Compound & Space group & System & Functional & Remark & Formation energy [eV] \\
\hline
anti-NiAs-type niobium(III) nitride & - & neutral Nb vacancy, N-rich environment, 36 atoms per supercell & GGA-PBEsol & - & -0.4 \\
AlBNP & P3m1 & neutral B-on-P antisite defect, biaxially strained by -1% in the (0001) plane (ordered-cell indices), supercell of 36 atoms, chemical potentials of the pure elements & GGA-PBEsol & doubtful: it includes the strain energy of another functional's geometry & 2.8 \\
Al2Ga3InN6 & Cm & neutral N self-interstitial, relative to the pure elements, supercell of 24 atoms & MACE-MPA-0 (machine-learned potential) & - & 3.3 \\
MoRu3 & P63/mmc & neutral Ru vacancy, Mo-rich environment, 24 atoms per supercell & PET-OMAD-S (machine-learned potential) & - & 2.8 \\
SSeZn2 & R3m & neutral Se vacancy, relative to the pure elements, supercell of 28 atoms & PET-OMat-S (machine-learned potential) & - & 3.1 \\
rubidium nickel trichloride & P63/mmc & neutral Rb vacancy, relative to the pure elements, supercell of 30 atoms & PET-OMat-S (machine-learned potential) & - & 3.7 \\
GaInN2 & P3m1 & neutral In-on-Ga antisite defect, relative to the pure elements, supercell of 36 atoms & GGA-PBE & doubtful: it includes the strain energy of another functional's geometry & 1.1 \\
A15 niobium-three-tin & Pm-3n & neutral Sn vacancy, Sn-rich environment, 32 atoms per supercell & GGA-PBEsol & - & 4.7 \\